{"compound": "Ru(C6H6)* → Ru* + C6H6* on the Ru(0001) surface", "method": "RPBE//rev-vdW-DF2", "remark": "this method puts whole depositions too far uphill", "reaction energy relative to isolated adsorbed species, without coadsorbate interactions [eV]": 0.34}